DFT results

GaB4P5 in Cm
functional: DFT (PBEsol)
remark: doubtful
harmonic average of the effective mass of holes over crystal directions: 0.306 m0

TaNb3As2Sb2 in Pmm2
functional: PET-OMat-S (machine-learned potential)
average volume per atom: 20 Å^3/atom

β′-AgZn in Pm-3m, ε_biax = -1.5% in the (001) plane
functional: r2SCAN meta-GGA
remark: doubtful
strain energy per atom: 2.004 meV/atom

Fe3NiB2 in Fmm2, -2% biaxial strain in the (001) plane
functional: DFT-LDA
a-axis length: 4.010 Å
lattice constant b: 6.791 Å
lattice parameter c: 7.190 Å
density ρ: 8.407 g/cc
average nearest-neighbour interatomic distance: 2.072 Å
shortest center-to-vertex distance in the Fe coordination polyhedron: 2.071 Å